Computed values

Task: estimate the r²SCAN result for a (10$\bar{1}$)-oriented surface of Y$_{12}$AuTa$_3$O$_{28}$ (space group P2, no. 3) (remark: may be polar).
Answer: specific surface energy 1.05 J m-2

Q: What does r²SCAN give for a (013)-oriented surface of WNiPd (space group Pmmn, no. 59) (nonmagnetic calculation)?
A: The specific surface energy is 2.69 J m-2.

Q: What does rev-vdW-DF2 give for a (20$\bar{1}$)-oriented surface of Cu$_2$Te$_3$ (space group C2/m, no. 12)?
A: The specific surface energy is 0.41 J m-2.

Q: What does r²SCAN give for Sr3SnS4 (space group I-43m)?
A: The mean atomic volume is 27.0 A^3/atom.